DFT results

Task: estimate the r2SCAN meta-GGA result for Pd2P(110) [Cmc21, #36] (7.9 Å film) (remark: doubtful: it includes the strain energy of another functional's geometry).
Answer: surface energy 1.11 J/m²

Q: What does r2SCAN+D3(BJ) give for Sr5CaO6(010) [C2/m, #12] (5.4 Å film)?
A: The surface energy is 1.58 J/m².

Task: estimate the r2SCAN+D3(BJ)-ATM result for Rh2Sn3(11-20) [P63/mmc, #194] (8.3 Å film).
Answer: surface energy 1.34 J/m²

Q: What does PET-OMat-S (machine-learned potential) give for GdVO3(001) [Pnma, #62] (5.3 Å film) (remark: not the ground state)?
A: The surface energy is 1.25 J/m².

Task: estimate the r2SCAN meta-GGA result for Mg2Zr2Zn(001) [I4/mmm, #139] (10.3 Å film).
Answer: surface energy 0.75 J/m²

Task: estimate the HSE06 hybrid DFT result for the (0001) surface of Pt2AgTe3 [P-3m1] (5.2 Å film) (remark: doubtful: it includes the strain energy of another functional's geometry).
Answer: surface energy 0.13 J/m²

Q: What does PET-MAD-S 1.6 (machine-learned potential) give for the (0001) surface of V4Mo [R-3m] (8.7 Å film)?
A: The surface energy is 3.26 J/m².

Q: What does MACE-MPA-0 (machine-learned potential) give for the (110) surface of MgNbOsGa [F-43m] (6.6 Å film)?
A: The surface energy is 1.56 J/m².

Task: estimate the DFT (PBEsol) result for HfOsAs(10-10) [P-62m, #189] (16.9 Å film).
Answer: surface energy 2.26 J/m²

Task: estimate the rSCAN result for CsC8(10-10) [P6/mmm, #191] (17.2 Å film) (remark: doubtful: it includes the strain energy of another functional's geometry).
Answer: surface energy 2.49 J/m²

Task: estimate the r2SCAN meta-GGA result for LaRh2B2N(100) [I4/mmm, #139] (3.9 Å film).
Answer: surface energy 1.91 J/m²

Q: What does HSE06 hybrid DFT give for Sr2In3Bi2(110) [C2/m, #12] (14.2 Å film) (remark: doubtful: it includes the strain energy of another functional's geometry)?
A: The surface energy is 0.34 J/m².

Q: What does r2SCAN+rVV10 give for VCr(111) [Fd-3m, #227] (6.6 Å film)?
A: The surface energy is 3.85 J/m².

Q: What does PET-OMAD-S (machine-learned potential) give for Ti2Ag(101) [I4/mmm, #139] (14.1 Å film)?
A: The surface energy is 2.06 J/m².

Task: estimate the PET-OMAD-S+D3(BJ) (machine-learned potential) result for the (001) surface of IrBiSe [P213] (12.6 Å film).
Answer: surface energy 1.57 J/m²

Task: estimate the DFT-LDA result for V4NiGa(010) [Cmmm, #65] (18.6 Å film) (remark: doubtful: it includes the strain energy of another functional's geometry).
Answer: surface energy 3.72 J/m²